Calculated properties

a 4-layer stack of WS2 in AbA CaC AbA BcB stacking, sites lettered from the bottom, anions in capitals by rev-vdW-DF2 (remark: not checked against measurements) → energy of the valence band top measured from the vacuum level above -5.454 eV, CBM vs. vacuum (top surface) -4.330 eV
a 5-layer stack of BN in Ab Ca Bc Cb Bc stacking, sites lettered from the bottom, anions in capitals by optB86b-vdW (remark: not checked against measurements) → energy of the valence band top measured from the vacuum level above -6.004 eV, CBM vs. vacuum (top surface) -1.832 eV